Calculations on a Si atom (bonded to 3 C at 1.90 Å; 0.0 Å from the defect's centre; 0.7 Å into the 4H-SiC from the interface at the Si face (0001) of 4H-SiC) at a Si dangling bond (backed by three C) (charge 0; spin moment 1 μB; 0.7 Å into the 4H-SiC from the interface at the Si face (0001) of 4H-SiC) in a stack of N-incorporated SiO2 on the polar surfaces of 4H-SiC with HSE (remark: one small model of the interface) yield a q_Si (IAO, ground state) of 0.75 e.
Calculations on a Si atom (bonded to 5 O at 1.65 to 1.84 Å; 1.8 Å from the defect's centre; 2.3 Å into the amorphous SiO2 from the interface) at an O dangling bond (backed by one Si) (charge -1; 2.6 Å into the amorphous SiO2 from the interface) in a stack of SiO2 film on the Si(001) substrate in model 2 with HSE (remark: one small model of the interface) yield a q_Si (IAO, ground state) of 1.77 e.